Simulation summary

Task: estimate the r²SCAN+rVV10 result for the reaction O-H* + InMe3 → O-InMe2* + CH4 (first ligand exchange) on α-quartz SiO₂(101̄0) carrying 7.6 vicinal silanols per nm² of surface (1.31 nm² surface cell).
Answer: Bader charge of the reacting H atom at the transition state 0.48 e, Bader charge of the reacting In atom at the transition state 1.38 e and Bader charge of the reacting C atom at the transition state -0.45 e